Computed values

When VRhSb [F$\bar{4}$3m, #216] is calculated with DFT-HSE06 (remark: doubtful: it includes the strain energy of another functional's geometry), the E$_{form}$ is -0.6 eV per atom. When the As$_{S}$ defect (next to 1 Mn and 2 Nb) in a sheet of NbMn$_2$S$_6$ (1/18 substitution) is calculated with r2SCAN+rVV10, the DOS near E$_F$ (about ±0.4 eV) is 0.349 states/eV per atom, the spin polarization near E$_F$ is -31.00 % and the largest on-site spin moment is 2.963 μB. When InAl$_4$P$_5$ [Cm, #8] is calculated with DFT-r2SCAN, the a-axis lattice constant is 13.03 Å, the unit cell dimension b is 3.929 Å, the c is 9.631 Å and the ∠(a, c) of the conventional cell is 119.5 °. We ran HISS on the orthorhombic CaPbO$_3$ (100) surface (5.9 Å thick film) and found that its theoretical E$_{gap}$ is 2.8 eV. We ran DFT-PBEsol on the (010) surface of RbBr2Cl [Cm] (10.2 Å film) (remark: doubtful) and found that its mean nearest-neighbor separation is 2.666 Å, its slab thickness between the outermost nuclei is 8.130 Å and its min. internuclear distance is 2.467 Å. When the La$_2$Mn$_2$CGe$_2$ (010) surface [C2/m, #12] (10.2 Å thick film) is calculated with DFT-PBEsol (remark: doubtful), the work function Φ is 3.6 eV. When the Ga$_{As}$ defect in ZrPt$_5$As [P4/mmm, #123] (1/4 substitution) is calculated with DFT-PBEsol, the substitutional energy is -1.3 eV. When RhAs$_2$ [P2$_1$/c, #14] is calculated with DFT-PBEsol, the E$_{form}$ is -0.5 eV per atom. We ran DFT-PBEsol on Ba$_2$Sr$_4$MgIn [P4mm, #99] and found that its cell volume per atom is 45 Å^3/atom. We ran DFT-PBEsol on the ZrPS (100) surface [P4/nmm, #129] (3.6 Å thick film) and found that its surface energy σ is 0.9 J/m2. We ran DFT-PBEsol on the CoPd$_5$ (100) surface [Cmmm, #65] (5.7 Å thick film) and found that its work function Φ is 5.1 eV. When K substituting for Ba (10-fold site) in BaHBr2 [P2/m] (1 in 8) is calculated with DFT-PBEsol, the substitutional energy is 4.2 eV. When the PtGeS (100) surface [Pca2$_1$, #29] (11.7 Å thick film) is calculated with DFT-r2SCAN (remark: doubtful: the gap is so narrow that the bands may be crossed or inverted), the theoretical E$_{gap}$ is 0.1 eV. We ran DFT-r2SCAN on the PdNi$_5$ (11$\bar{2}$0) surface [P$\bar{6}$m2, #187] (3.8 Å thick film) and found that its mean nearest-neighbor separation is 2.335 Å, its slab thickness between the outermost nuclei is 2.863 Å and its min. internuclear distance is 2.234 Å. We ran SevenNet-l3i5 (machine-learned potential) on Au$_2$SnBi [Pmmn, #59] (remark: doubtful: it relaxed to a cell whose proportions differ from the given one's by over 8%) and found that its cell volume per atom is 25 Å^3/atom. We ran DFT-r2SCAN on the Sc$_3$ZnAl$_3$Ge$_2$ (10$\bar{1}$0) surface [P$\bar{6}$2m, #189] (17.6 Å thick film) and found that its DOS near E$_F$ (about ±0.2 eV) is 0.410 states/eV per atom. When the (11-20) surface of Mg2CdHgSe4 [P3m1] (10.7 Å film) is calculated with DFT-r2SCAN, the surface energy σ is 0.4 J/m2. We ran DFT-r2SCAN on the Ga$_{B}$ defect in LiBC$_4$N$_4$ [P$\bar{4}$3m, #215] (1/4 substitution) and found that its substitutional energy is 1.1 eV. We ran DFT-HSE06 on the Zn$_{Ge}^{×}$ defect in Rb$_2$ZnGe [Cmcm, #63] (simulation box of 32 atoms) and found that its theoretical E$_{LUMO}$ − E$_{HOMO}$ is 0.276 eV, its net magnetic moment of the simulation cell (spin only) is 2 μB and its largest on-site spin moment is 0.144 μB. When Y$_4$Co$_3$Ga [Pmm2, #25] is calculated with DFT-HSE06 (remark: doubtful: it includes the strain energy of another functional's geometry), the E$_{form}$ is -0.2 eV per atom. We ran PET-MAD-S 1.6 (machine-learned potential) on the Al$_{Ge}$ defect in stannite Cu$_2$CdGeSe$_4$ [I$\bar{4}$2m, #121] (1/4 substitution) and found that its substitutional energy is -1.8 eV. We ran DFT-PBEsol on the Sn$_{Ir}$ defect (next to 3 Ir and 7 Si) in Ir$_4$Si$_5$ [P2$_1$/m, #11] (1/16 substitution) and found that its substitutional energy is 4.0 eV. When Ag$_2$HgGeS$_3$Se [Cm, #8] is calculated with DFT-HSE06, the theoretical E$_{gap}$ is 1.1 eV. When the Co$_{Nb}^{×}$ defect (next to 1 Al, 12 Co and 3 Nb) in Nb$_3$Co$_8$Al [P3m1, #156] (simulation box of 36 atoms) is calculated with DFT-PBEsol, the DOS near E$_F$ (about ±0.4 eV) is 1.327 states/eV per atom, the spin polarization near E$_F$ is -16.16 %, the net magnetic moment of the simulation cell (spin only) is 14.54 μB and the largest on-site spin moment is 1.350 μB. When the Ti$_2$VO$_6$ (100) surface [Pnnm, #58] (9.3 Å thick film) is calculated with HSE12s, the magnetic moment per atom is 0.1 μB per atom. We ran MACE-MPA-0 (machine-learned potential) on the (10-10) surface of Mg4Rh2PtAu [R-3m] (5.1 Å film) and found that its surface energy σ is 1.4 J/m2. We ran HSE12s on Y8GaP3Se4 [R-3m] and found that its DOS near E$_F$ (about ±0.4 eV) is 0.241 states/eV per atom. We ran BEEF-vdW on the NiSiO$_3$ (001) surface [C2/c, #15] (7.3 Å thick film) (remark: doubtful: the cells may differ in a second way, such as a distortion that only some of them made, so their differences needn't come from the stated change) and found that its conduction band minimum below the vacuum level is 5.9 eV. When Sc$_4$Ni$_2$ZnGa [R$\bar{3}$m, #166] is calculated with DFT-PBEsol, the K$_0$ is 102 GPa. We ran HISS+SOC on the HfZrBi (100) surface [Pnma, #62] (11.2 Å thick film) and found that its theoretical E$_{gap}$ is 0.0 eV. We ran WC on the Hf$_3$Pd$_5$ (110) surface [P4/mmm, #123] (9.6 Å thick film) and found that its work function Φ is 4.0 eV. When the Mg$_{i}^{×}$ defect in Sr$_2$MgIr$_4$Sb$_3$ [P$\bar{4}$m2, #115] (simulation box of 30 atoms) is calculated with DFT (LDA), the DOS near E$_F$ (about ±0.4 eV) is 0.501 states/eV per atom.